With HSE06 on r²SCAN+rVV10 geometries, we obtain for perovskite CaZrO3 ((001) film at +2% biaxial strain, space group P21/m) (remark: not checked against measurements) a calculated E_g of 5.63 eV.

Calculations on Fe_Si in quartz (SiO2) (P3221) (charge 0, spin 2, about C2 symmetry, nucleus: O with 2 Si at 1.61 Å, 3.97 Å from the atom with the most spin, mean of 2 alike) with HSE06 yield an isotropic ¹⁷O hyperfine constant A_iso of -0.48 MHz, a ¹⁷O anisotropic HFCC A_aniso (A∥ = A_iso + 2A_aniso) of -0.24 MHz, a nuclear quadrupole coupling constant of ¹⁷O of -5.35 MHz, a quadrupolar asymmetry parameter η_Q of 0.20 and a site spin magnetisation (Voronoi-cell integration) of 0.001 electrons.

Calculations on the ligand transfer F* + Si(CH3)4 → CH3* + SiF(CH3)3, which hands CH3 to a top Sr atom (originally bonded to 7 F) on (111)-oriented SrF2 surface (1.29 nm^2 surface supercell) with r²SCAN+rVV10 yield a difference in zero-point energy between the transition state and the adsorbed state (TS minus adsorbed) of -0.07 eV, a ZPVE correction to the saddle-point energy relative to isolated reactants of -0.06 eV, a ZPVE correction to the adsorption energy before reaction of 0.01 eV and a zero-point vibrational energy correction to the overall reaction energy, separated reactants to separated products of -0.07 eV.

Calculations on [Zn(H2O)6]²⁺(aq) + CH4N2O(aq) ⇌ [Zn(CH4N2O)(H2O)5]²⁺(aq) + H2O (ligand, in any protonation state: urea) with DLPNO-CCSD(T)/CBS//B3LYP-D4 plus ωB97M-V/SMD solvation with no outer waters (remark: the same calculation in ωB97M-V/SMD missed its lab check; the method's mean absolute error on like measurements is 9.5 log units) yield a log₁₀ K_bind (25 °C) of 0.1.

Calculations on an O atom (bonded to 1 In and 3 Zn; 2.79 Å from the defect) at interstitial H (charge -1; as a hydroxyl; nearest metals Zn at 2.2 Å, Zn at 2.3 Å, In at 2.5 Å, In at 2.6 Å and In at 2.7 Å) in InGaZnO4 quenched into the amorphous state at 270 K ps⁻¹ with LAK on r²SCAN geometries (remark: such values missed their lab check; a learned potential made the glass; metals trap two of the electrons, and in HSE06 such forms are almost never as stable as charge +1; includes a lasting rearrangement of the glass) yield a C_Q (e²qQ/h) of ¹⁷O of 2.23 MHz.

Calculations on the reaction SiMe3(NMe2) → SiMe3* + NMe2* (SiMe3(NMe2) = (dimethylamino)trimethylsilane) on amorphous TiO2 surface bearing 4.1 OH groups per nm² (10 Pa gas pressure, 1.46 nm² cell) with transition-state theory on rev-vdW-DF2//r²SCAN+rVV10 (remark: this method missed its lab check on sticking probabilities; one patch of a glass that a learned potential made; the product can fall back, so it assumes a further step that takes 1 s; with estimated vibrations) yield a log10 of the site-normalised net rate (s⁻¹) at 150 °C, parallel reactions not considered of -3.4, a log10 of the site-normalised net rate (s⁻¹) at 250 °C, parallel reactions not considered of -5.4, a log10 of the site-normalised net rate (s⁻¹) at 350 °C, parallel reactions not considered of -6.9 and a log10 of the site-normalised net rate (s⁻¹) at 450 °C, parallel reactions not considered of -8.0.

Calculations on the gas-phase dissociative electron attachment e⁻ + TiF2Cl2 → TiFCl2⁻ + F with B2GP-PLYP-D3(BJ)//ωB97X-D3(BJ) (remark: not checked against measurements) yield a thermochemical reaction threshold ΔE(0 K) of 3.83 eV.

With PBEsol ΔSCF on r²SCAN+rVV10 geometries, we obtain for a surface Ta atom (bonded to 5 N, and to O of the adsorbate; 0.7 Å below the adsorbate-free surface's top heavy atom) beside intact adsorbed H2O on distorted form of the adsorbate-free c-TaN(100) surface (surface coverage 0.65 nm⁻²) (remark: its lab check passed, but had no case like this; the thin slab distorts; the surface is metastable, as it has a lower form; the slab is probably too thin, so it may be 0.4 eV off; at best metastable, as a reacted form is lower) an E_B(Ta 4f7/2) − E_B(substrate Ta 4f7/2) of -0.14 eV.

With r²SCAN+rVV10, we obtain for wurtzite Al0.67Sc0.33N with charge-compensating vacancies on 2.08% of cation sites and 2.08% of N sites (stress-free, one Al31Sc16N47 SQS, homogeneous ferroelectric reversal along the path through the layered-hexagonal nonpolar reference) (remark: not checked against measurements) a polarization reversal barrier of 55.3 meV per formula unit and an energy of the polarization-reversed state with respect to the starting state, for a fixed dopant arrangement of -4.1 meV per formula unit.

With rev-vdW-DF2, we obtain for the reaction cyclo[C(CH2CH3)CH2CH2CHCH]* → EtCpH* + H* on Ru(0001) (EtCpH: 1-ethylcyclopentadiene) (remark: not checked against measurements) a reaction energy with each species adsorbed separately of -0.41 eV.

With r²SCAN+rVV10, we obtain for Mg-doped polar orthorhombic Hf0.5Zr0.5O2 (Pca2₁) with Mg on 3.12% of cation sites and charge-compensating vacancies on 1.56% of O sites ((111) epitaxial film, +3% biaxial strain, alloy modeled by one Zr16Hf15MgO63 SQS) an effective coordination number (ECN) of Mg of 5.2, a mean bond distance of Mg to its bonded neighbours of 2.121 Å, an effective coordination number (ECN) of Hf of 6.5, a mean bond distance of Hf to its bonded neighbours of 2.138 Å, an effective coordination number (ECN) of Zr of 6.4 and a mean bond distance of Zr to its bonded neighbours of 2.151 Å.

Calculations on the P21/c monoclinic phase of ZrO2 with Ge dopants occupying 6.25% of cation sites (Zr30Ge2O64 SQS supercell, one configuration, matched to the polar phase's (001) plane at -1% biaxial strain, own lowest-energy orientation) with r²SCAN+rVV10 (remark: not checked against measurements) yield an average low-frequency dielectric constant at constant strain of 19.6, a static ε^S_33 in the film frame, long axis along the normal and twofold axis in the plane of 16.4, an average high-frequency dielectric constant ε_∞ of 4.89, a lowest principal low-frequency permittivity at constant strain, electronic plus ionic of 16.3, an ε_2^S (static, ε_1^S ≤ ε_2^S ≤ ε_3^S, principal values) of 21.0 and a maximum principal value of the clamped static dielectric tensor (constant strain) of 21.5.

Calculations on Y-doped polar orthorhombic HfO2 (Pca2₁) with Y on 6.25% of cation sites and charge-compensating vacancies on 1.56% of O sites ((001) film, -3% biaxial strain, Hf30Y2O63 SQS cell, single domain, axis 1 = long axis, axis 3 ∥ P (fluorite reference)) with PBEsol (remark: not checked against measurements) yield an elastic stiffness coefficient c11 (Voigt notation) of 454 GPa, an elastic stiffness coefficient c22 (Voigt notation) of 387 GPa, an elastic stiffness coefficient c33 (Voigt notation) of 425 GPa, an elastic stiffness coefficient c23 (Voigt notation) of 157 GPa, an elastic stiffness coefficient c13 (Voigt notation) of 153 GPa and an elastic stiffness coefficient c12 (Voigt notation) of 215 GPa.

With rev-vdW-DF2, we obtain for the reaction (EtCp)* → cyclo[C(CHCH3)CHCHCHCH]* + H* on Ni-terminated δ-Ni2Si(100) (axes b < a < c) a TS C···H distance (bond cleavage) of 1.67 Å, a ν_imag of the transition state (magnitude, slab frozen) of 752 cm^-1, a net adsorbate charge at the transition state from Bader analysis of -0.40 e and a ZPE difference between transition state and initial state of -0.17 eV.

With r2SCAN, we obtain for an O vacancy with added 2 H near the interface of Si4O5N2 on Si(001) (distance from interface 1 into the amorphous Si4O5N2: 0.3 Å) (remark: one site in one model; one charge is only metastable; the passivant doesn't stay bonded at the defect; the same calculation in HSE06 missed its lab check) an E(+2/+1) − E_V, with E_V of Si of -0.07 eV, an E(+2/0) − E_V, with E_V of Si of -0.95 eV and an E(+1/0) − E_V, with E_V of Si of -1.82 eV.

With r²SCAN-D4//ωB97X-D3(BJ), we obtain for the gas-phase dissociative ionization e⁻ + B(OiPr)2 → B(OiPr)⁺ + OiPr + 2 e⁻ (remark: not checked against measurements) a thermochemical reaction threshold ΔE(0 K) of 12.08 eV.

Calculations on a C atom (bonded to H and 2 N; C-N 1.33 to 1.35 Å) of intact adsorbed 1,2,4-triazole on amorphous HfO2 bearing 6.7 OH groups per square nanometer (surface coverage 0.84 nm⁻²) with r²SCAN+rVV10 (remark: one small patch, and a learned potential made the glass) yield a carbon–hydrogen bond length of 1.08 Å and a vertical distance above the highest heavy atom of the adsorbate-free surface of -1.0 Å.

Calculations on wurtzite GaN with Lu on 8.33% of the cation sites (stress-free, one quasi-random Ga44Lu4N48 cell) with PBEsol (remark: not checked against measurements) yield a κ_⊥ (static, perpendicular to c, fixed strain) of 10.40 and a static dielectric constant along c at fixed strain of 11.76.

With PBE0-D3(BJ), we obtain for gaseous SnMe3(OCH2CF3) a magnitude of the dipole moment of 3.14 D, a highest occupied molecular orbital eigenvalue, ε_HOMO of -7.56 eV, a calculated HOMO–LUMO gap of 7.04 eV, a zero-point vibrational correction of 407.5 kJ mol⁻¹, a S⦵(298 K) of 513 J/(mol K) and a strongest IR band position (harmonic) of 1195 cm^-1.

Calculations on EtI adsorbed on bare TiN(100) (adsorbed as the whole molecule, 0.86 per square nanometre) with r²SCAN+rVV10 yield a closest bonding distance of adsorbate I to surface Ti of 3.07 Å, a largest change in I-C bond length on adsorption of 0.016 Å, a largest change in C-H bond length on adsorption of 0.006 Å and a largest change in C-C bond length on adsorption of -0.002 Å.

With scalar-relativistic LDA, we obtain for an isolated pair of neutral B and S atoms (lowest electronic state found, classical scattering by the repulsive part of the potential, by centre-of-mass energy) (remark: not checked against measurements) a momentum-transfer cross section at 100 eV of 1.84 Å², a momentum-transfer cross section at 300 eV of 0.895 Å², a momentum-transfer cross section at 1000 eV of 0.362 Å² and a momentum-transfer cross section at 3000 eV of 0.129 Å².

With harmonic transition-state theory on rev-vdW-DF2, we obtain for the bond scission of adsorbed H2O2 that gives OOH* and H* on rhodium (111) (remark: this method missed its lab check on barriers; a bond is so stretched that an adsorbate may be little more than its pieces; only an estimate, as no saddle converged; further bonds break past the saddle) a log10 of the reverse rate coefficient in s⁻¹ per surface site at 300 °C, for unit coverages of the reacting species of 5.6.

Calculations on Vac_Zr in monoclinic ZrO2 (P21/c) (total magnetization (μB): 1 for q = -1, 0 for q = -2, metastable minimum for q = -1) with DD-r²SCAN (remark: one charge is never the lowest (negative U); the host also self-traps holes; such values missed their lab check) yield an E_em^vert (h⁺ capture, initial q = -2) of 0.82 eV and a vertical optical transition energy for hole ionization at q = -1 of 4.05 eV.

With vdW-DF2, we obtain for N2O adsorbed on the clean Mo(110) surface (coverage 0.89 per nm², reacted: split into N2 (on Mo) and O (on Mo), 1 N-O bond opened) (remark: the same calculation in r2SCAN+rVV10 missed its lab check; other products may be lower) a ΔE_ads, reactive, from the gas phase (exothermic < 0) of -5.41 eV.

With transition-state theory on HSE06-D3(BJ)//r²SCAN+rVV10, we obtain for pyridine adsorbed on wz-CoO(0001) with 5.7 bridging OH nm⁻², as a model of the native oxide on cobalt (10 Pa gas pressure, 1.40 nm² cell) (remark: not checked against measurements; includes a rearrangement of the surface) a log₁₀ of the equilibrium fractional surface coverage of the undissociated molecule at 250 °C, reactions excluded of -3.4.

With PBEsol, we obtain for vacancy-compensated Nd-doped HfO2 (monoclinic, P21/c) with 6.25% Nd on cation sites and 1.56% vacancies on O sites (unstressed, disorder represented by a single Hf30Nd2O63 quasirandom cell) an average low-frequency dielectric constant at constant strain of 18.6, a lowest principal low-frequency permittivity at constant strain, electronic plus ionic of 15.4, an ε_2^S (static, ε_1^S ≤ ε_2^S ≤ ε_3^S, principal values) of 19.4 and a maximum principal value of the clamped static dielectric tensor (constant strain) of 21.0.

With HSE06 on r²SCAN geometries, we obtain for an In atom (bonded to 6 O; 2.37 Å from the defect) at an O vacancy holding two H (charge +2; as one H on metal and a hydroxyl; the missing O was bonded to 1 In and 3 Zn; nearest metals Zn at 1.8 Å, In at 2.0 Å, Zn at 2.4 Å, Zn at 2.4 Å and In at 3.6 Å) in a-In–Ga–Zn–O with cation ratio In:Ga:Zn = 5:1:6 (remark: such values missed their lab check, which had only other elements; a learned potential made the glass; includes a lasting rearrangement of the glass) a ¹¹⁵In C_Q of 189 MHz.

With harmonic transition-state theory on rev-vdW-DF2, we obtain for the transfer of one oxygen atom from adsorbed MoOCl3 to the Mo/N-terminated β-Mo2N(001) surface to leave adsorbed MoCl3 (remark: this method missed its lab check on barriers; it probably has a faster way to split) a 200 °C forward rate constant, log10(k/s⁻¹) of -4.8, a 300 °C forward rate constant, log10(k/s⁻¹) of -1.5, a 400 °C forward rate constant, log10(k/s⁻¹) of 0.8, a log10 of the reverse rate coefficient in s⁻¹ per surface site at 300 °C, for unit coverages of the reacting species of 6.1 and a common logarithm of the reaction probability per molecule striking the surface from the gas at 300 °C of 0.0.

With scalar-relativistic r²SCAN, we obtain for a neutral He atom interacting with a neutral La atom in vacuum (spin treatment: unrestricted, state: lowest found) an expectation value of the S² operator with the atoms 0.35 Å apart of 0.78, an expectation value of the S² operator with the atoms 0.4 Å apart of 0.97, an expectation value of the S² operator with the atoms 0.45 Å apart of 0.99, an expectation value of the S² operator with the atoms 0.5 Å apart of 3.75, an expectation value of the S² operator with the atoms 0.6 Å apart of 3.76 and an expectation value of the S² operator with the atoms 0.7 Å apart of 3.76.

Calculations on a neutral Cd atom interacting with a neutral Lu atom in vacuum (pair energy minus the sum of the isolated-atom energies, lowest state found) with scalar-relativistic LDA (remark: not checked against measurements) yield a two-body interaction energy at 0.9 Å separation of 393.5 eV, a two-body interaction energy at 1 Å separation of 243.0 eV, a two-body interaction energy at 1.1 Å separation of 154.8 eV, a two-body interaction energy at 1.2 Å separation of 100.6 eV, a two-body interaction energy at 1.3 Å separation of 66.17 eV and a two-body interaction energy at 1.4 Å separation of 43.91 eV.

With r2SCAN, we obtain for wurtzite Zn0.67Mg0.33O with 4.17% uncompensated vacancies on the oxygen sublattice (0 GPa, Zn32Mg16O46 quasirandom supercell, single configuration, one polar domain) (remark: the same calculation in r2SCAN+rVV10 missed its lab check) a d33 of 14.1 pm/V, a d31 of -6.1 pm/V, a d15 of -8.4 pm/V and a d33,f with in-plane substrate clamping, along c of 7.56 pm/V.

With rev-vdW-DF2, we obtain for Se replacing one S atom in an isolated Janus WSSe monolayer of 2H type a lowest-energy charge state for a mid-gap Fermi level of 0.00 e.